Computed values

According to TASK on r²SCAN geometries, bulk SiGe (F-43m) in which 1.56% of the germanium sites are occupied by zinc (impurity density 3.7×10²⁰ cm⁻³) (ordered alloy, periodic array of neutral dopants, at the undoped r2SCAN lattice, no spin-orbit coupling) (remark: not checked against measurements) has an energy of the conduction valley at L relative to the band edge (undoped host) of 0.541 eV and a change on doping in the energy of the conduction valley at L relative to the band edge of -0.007 eV.
According to LAK on r²SCAN geometries, bulk SiGe (F-43m) in which 3.12% of the silicon sites are occupied by manganese (impurity density 7.3×10²⁰ cm⁻³) (ordered alloy, periodic array of neutral dopants, at the undoped r2SCAN lattice, no spin-orbit coupling) (remark: not checked against measurements; its carriers are neither clearly free nor bound) has an energy of the conduction valley at L relative to the band edge (undoped host) of 0.451 eV and a change on doping in the energy of the conduction valley at L relative to the band edge of 0.028 eV.
According to DFT (r2SCAN), bulk AlSb (F-43m) in which 1.56% of the aluminum sites are occupied by tin (impurity density 2.7×10²⁰ cm⁻³) (periodic array of neutral dopants, at the undoped r2SCAN+rVV10 lattice, no spin-orbit coupling) (remark: not checked against measurements) has an energy of the conduction valley at L relative to the band edge (undoped host) of 0.229 eV and an energy of the conduction valley at Γ relative to the band edge (undoped host) of 0.626 eV.
At the HSE06 on r²SCAN geometries level, bulk AlSb (F-43m) in which 3.12% of the aluminum sites are occupied by germanium (impurity density 5.4×10²⁰ cm⁻³) (periodic array of neutral dopants, at the undoped r2SCAN+rVV10 lattice, no spin-orbit coupling) (remark: not checked against measurements) shows an energy of the conduction valley at L relative to the band edge (undoped host) of 0.191 eV and an energy of the conduction valley at Γ relative to the band edge (undoped host) of 0.527 eV.